DFT results

r2SCAN on r2SCAN+rVV10 geometries gives an F atom (bonded to Si of the surface) of reacted NF3 (split into CH3F2N (with CH3 from the slab, with no bond to the surface) and F (on Si)) on CH3-terminated amorphous SiO2 (4.1 Si-CH3 nm⁻²) (adsorbate coverage of 0.69 per nm²) (remark: one small patch, and a learned potential made the glass; other products may be lower) a Q_Bader of F (ground state) of -0.85 e, a final-state partial charge on F from Bader analysis, including the charge of the core hole of -0.02 e and an adsorbate's uptake of Bader electrons in response to core ionisation (overstates the charge transfer) of 0.18. r2SCAN on r2SCAN+rVV10 geometries predicts that an F atom (bonded to Xe, and to Hf of the surface) of intact adsorbed XeF2 on amorphous HfO2 with 6.7 OH per nm² (coverage 0.84 per nm²) (remark: one small patch, and a learned potential made the glass; at best metastable, as a reacted form is lower; less sure, as electrons probably drifted into a level that the hole pulls down) has a final-state partial charge on F from Bader analysis, including the charge of the core hole of -0.02 e and an adsorbate's uptake of Bader electrons in response to core ionisation (overstates the charge transfer) of 0.37. r2SCAN on r2SCAN+rVV10 geometries gives an F atom (bonded to Xe, and to Al of the surface) of intact adsorbed XeF2 on a-Al2O3 with F coverage of 7.2 nm⁻² (adsorbate coverage of 0.90 per nm²) (remark: one small patch, and a learned potential made the glass; the surface is metastable, as it has a lower form; at best metastable, as a reacted form is lower; less sure, as electrons probably drifted into a level that the hole pulls down) a final-state partial charge on F from Bader analysis, including the charge of the core hole of -0.03 e and an adsorbate's uptake of Bader electrons in response to core ionisation (overstates the charge transfer) of 0.18. r2SCAN on r2SCAN+rVV10 geometries gives an F atom (bonded to Si of the surface; accepting an H bond from F) of reacted XeF2 (split into Xe (with no bond to the surface), HF (with H from the slab, with no bond to the surface) and F (on Si)) on H-terminated 4H-SiC(0001) (one H per surface Si) (adsorbate coverage of 1.02 per nm²) (remark: other products may be lower) a Q_Bader of F (ground state) of -0.87 e, a final-state partial charge on F from Bader analysis, including the charge of the core hole of -0.06 e and an adsorbate's uptake of Bader electrons in response to core ionisation (overstates the charge transfer) of 0.16.